DFT results

compound; system; functional; remark; O 1s binding energy shift in the initial-state approximation, relative to the O mean in the pristine film [eV]; initial-state O 1s core-level binding energy shift relative to the same atom in the defect-free structure [eV]
low-density amorphous InGaZnO4 (5.24 g/cm³); "O atom (bonded to 2 In and 1 Ga; 2.73 Å from the defect) at an O vacancy (charge +2; the missing O was bonded to 1 In, 1 Ga and 1 Zn; nearest metals In at 2.3 Å, Zn at 2.4 Å, Ga at 2.8 Å, In at 3.1 Å and Ga at 3.4 Å)"; r2SCAN; "not checked against measurements; a learned potential made the glass; without the cell's charged background, about 0.2 eV higher per unit of positive charge; with the core hole its sign may differ"; 0.52; 0.73